Simulation summary

Q: What does r²SCAN-D4//ωB97X-D3(BJ) give for the gas-phase insertion pathway from BBr₃ + SiCl₂ to BBr₂SiBrCl₂?
A: The enthalpy of reaction at 298 K is -168.4 kJ mol⁻¹.

Task: estimate the rev-vdW-DF2 result for the band of the O-H stretch of hydrogen-bonded OH bonded to Si (one mode per cell) at the reacting site after the step Hf-O-H* + ZrCl4 → Hf-O-ZrCl3* + HCl (earlier: HfCl4 binds at O-H and loses Cl as HCl, then H2O replaces the grafted group's Cl with OH, releasing HCl (three times)) on hydroxylated (101) face of α-cristobalite SiO₂ with 4.9 OH nm⁻² present as single silanols (cell area 1.6 nm²) (remark: the product may have lower forms).
Answer: average interatomic distance in the bonds that stretch 0.986 angstrom

Q: What does DD-PBE0 on HSE06 geometries give for an As substitutional on O in alpha-Al₂O₃ (defect charge 0, electron spin 1/2, point symmetry ~C2)?
A: The total net spin on aluminum atoms is 0.12 electrons, the total net spin on arsenic atoms is 0.60 electrons and the total net spin on oxygen atoms is 0.28 electrons.

Task: estimate the RPBE on r²SCAN+rVV10 geometries result for a wurtzite-phase Al₀.₆₇Sc₀.₃₃N(0001) layer between two platinum (111) contacts held at the same potential (8 cation planes thick, ordered alloy with zigzag chains of the rarer cation, fcc Pt strained to fit the film, abrupt single-domain model, with Si in place of all the outermost cations at its top interface, polarized toward the top interface) (remark: the same calculation in HSE06 missed its lab check; an electrode reconstructed).
Answer: electron barrier height for polarization directed away from the interface 1.51 eV, n-type Schottky barrier with polarisation pointing towards the interface 2.19 eV, Φ_p (P pointing away from the interface) 1.38 eV and Φ_p (P pointing toward the interface) 0.70 eV

Q: What does RPBE ΔSCF on r²SCAN+rVV10 geometries give for an N atom (in C2H8NSi; bonded to 2 C and Si, and to Si of the surface) of reacted SiH3(NMe2) (split into C2H8NSi (on Co and Si) and H (on Co and Si)) on clean Si-Co-Si trilayer-terminated CoSi₂(111) (areal coverage of 0.91 per square nanometer) (remark: its lab check passed, but had no case like this; other products may be lower)?
A: The Fermi-referenced N 1s XPS binding energy calibrated to a single measured peak is 399.36 eV.

Task: estimate the RPBE//r²SCAN+rVV10 result for the reaction H(g) → H(surface) on clean (2×2) adatom-reconstructed Si(111) surface, with rest atoms, after uptake of 2.6 H atoms/nm² (1.53 nm² surface cell) (remark: r2SCAN+rVV10 missed its lab check on metals; a rebuilt layer, which a real surface needn't reach).
Answer: average reaction energy from zero to this coverage -3.15 eV

Task: estimate the r²SCAN+rVV10 result for a shorted capacitor of polar (Pca21) Hf0.5Zr0.5O2 (001) between O-ended RuO2(100) electrodes (4 cation planes thick, ordered alloy, rutile RuO2 strained to fit the film, abrupt single-domain model, polarization counted from cubic fluorite, polarity named as it started, planes counted from the interface that the polarization points away from) (remark: not checked against measurements; the film distorted out of its phase).
Answer: average cation Bader charge in cation layer 1 2.64 e, average cation Bader charge in cation layer 2 2.67 e, average cation Bader charge in cation layer 3 2.67 e and average cation Bader charge in cation layer 4 2.64 e

Task: estimate the r²SCAN + SOC result for YCoC2 (Amm2) (r2SCAN structure, axes a < b < c).
Answer: ballistic-limit conductance per cross-sectional area, current crossing the (111) plane 0.279 ×10¹⁵ S/m²